IrFe3 (Fm-3m) by DFT-r2SCAN => reflectance (λ = 450 nm) 48 %, reflectance (λ = 550 nm) 57 %, reflectance (λ = 633 nm) 59 %, reflectance (λ = 650 nm) 59 %
TlCuZrSe3 (Cmcm) by GW (G0W0 from r²SCAN) => spectral weight of the quasiparticle peak at the VBM 0.72, quasiparticle weight at the conduction band minimum 0.74
CuBa2O2Br (R-3m) by r²SCAN+rVV10 => electron mass m* in the basal (ab) plane 0.85 m0, electron effective mass along [001] 2.4 m0
ZnCu2NiY (Imm2) by DFT-r2SCAN => V_zz(Y) 6.49 ×10²¹ V/m², η_Q(Y) 0.04, V_zz(Ni) -2.54 ×10²¹ V/m², η_Q(Ni) 0.22, absolute value of eQV_zz/h at the nickel nucleus 9.95 MHz, frequency of the uppermost Ni NQR line 5.02 MHz